Simulation summary

According to PBEsol (partly with r2SCAN force constants) + T-matrix and Boltzmann transport, an Y dopant on a C site (Y(C)) in 4H-silicon carbide (4H polytype, quasi-cubic (k) C site, charge +3, Y relaxed off the site, like an interstitial beside a vacancy, no free-carrier scattering, 1e20 defects/cm³, averaged over directions) (remark: the same calculation in r2SCAN missed its lab check on dopants that give free carriers; from a small supercell, whose images affect the defect strongly; sensitive to a small gap between the defect's levels) has a lattice thermal conductivity at 300 K (with only the defect's mass change) of 171 W/(m K).

According to r2SCAN + T-matrix and Boltzmann transport, an O dopant on a N site (O(N)) in wurtzite aluminum nitride (P63mc, hexagonal) (charge -1, O relaxed off the site, no free-carrier scattering, 1e20 defects/cm³) (remark: this method missed its lab check on dopants that give free carriers; the defect's scattering is probably a little low) has a lattice thermal conductivity at 300 K (perpendicular to c) of 117 W/(m K) and a lattice thermal conductivity at 300 K (along c) of 123 W/(m K).

At the r2SCAN + T-matrix and Boltzmann transport level, a Co dopant on a Ga site (Co(Ga)) in rhombohedral indium gallium zinc oxide (ZnInGaO4) (R3m, rhombohedral) (ordered model, neutral, 2 unpaired electrons, 1e20 defects/cm³) (remark: this method missed its lab check; leaves out scattering by the defect's spin or reorientation; the real, disordered material conducts heat much less well) shows a lattice thermal conductivity at 300 K (perpendicular to c) of 26.7 W/(m K) and a lattice thermal conductivity at 300 K (along c) of 19.5 W/(m K).

At the HSE06 (partly with r2SCAN force constants) + T-matrix and Boltzmann transport level, O on C's site in C (Fd-3m) (neutral, 2 unpaired electrons, 1e20 defects/cm³) (remark: the same calculation in r2SCAN missed its lab check; leaves out scattering by the defect's spin or reorientation; from a small supercell, whose images affect the defect strongly) shows a lattice thermal conductivity at 300 K (with only the defect's mass change) of 2240 W/(m K) and a lattice thermal conductivity at 300 K (with only the defect's force-constant change) of 934 W/(m K).